HSE06 predicts that RbLiF3 (P21/c) has a calculated direct gap E_g^dir of 2.69 eV and a calculated band gap with SOC of 2.68 eV.